The point defect V_Na^{×} (site 1 of 2) in AgNa2SbCl6 (R3, #146) (40-atom host supercell, chemical potentials taken from the elemental phases) was studied in SevenNet-l3i5 (machine-learned potential), where its defect formation energy equals 3.0 eV.